amorphous Si₃N₄ slab terminated by F (4.3 per nm²) and NH (4.3 per nm²), tricarbonyl(2,3-dimethylbutadiene)ruthenium adsorbed, in-plane cell area 1.16 nm²
functional: r2SCAN+rVV10
remark: one patch of a glass that a learned potential made; the slab has a lower form
d_min(O_molecule–H_surface): 2.23 angstrom
net Bader charge of the adsorbed molecule: 0.02 e

amorphous Al2O3 with 7.2 OH per nm², tris(acetylacetonato)ruthenium adsorbed, 2.22 nm² cell
functional: r2SCAN+rVV10
remark: a lower, reacted state exists; one patch of a glass that a learned potential made; the slab has a lower form
d_min(O_molecule–H_surface): 1.81 angstrom
net Bader charge of the adsorbed molecule: 0.01 e